Simulation summary

crystal	space group	functional	result
YAl₇N₈	Cm	DFT (r2SCAN)	mass density 3.59 g/cc; decomposition energy (negative if stable) 154 meV per atom; cohesive energy (E_coh) 5.75 eV per atom
Ho₅Pt₃	P6₃/mcm	DFT (r2SCAN)	mass density 12.70 g/cc; decomposition energy (negative if stable) 34 meV per atom; total DOS at the Fermi energy 0.83 per eV per atom
KCaLaF₆	Cmcm	DFT (r2SCAN)	mass density 3.91 g/cc; decomposition energy (negative if stable) 40 meV per atom; cohesive energy (E_coh) 5.41 eV per atom
Cs₆Pb₅AuBr₁₈	P1̄	r2SCAN+rVV10	mass density 5.05 g/cc; decomposition energy (negative if stable) 42 meV per atom; cohesive energy (E_coh) 3.06 eV per atom; total DOS at the Fermi energy 0.10 per eV per atom
Tl₆Si₂O₇	P3̄	DFT (r2SCAN)	mass density 7.11 g/cc; decomposition energy (negative if stable) -67 meV per atom; cohesive energy (E_coh) 4.48 eV per atom
MgInSbTe	P4₂/m	r2SCAN+rVV10	mass density 4.54 g/cc; decomposition energy (negative if stable) 99 meV per atom; cohesive energy (E_coh) 2.96 eV per atom
Fr2O	Fm-3m	r2SCAN+rVV10	mass density 7.71 g/cc; decomposition energy (negative if stable) 156 meV per atom
hexagonal barium aluminum oxide	P6₃	DFT (r2SCAN)	mass density 4.07 g/cc; decomposition energy (negative if stable) -23 meV per atom; cohesive energy (E_coh) 6.27 eV per atom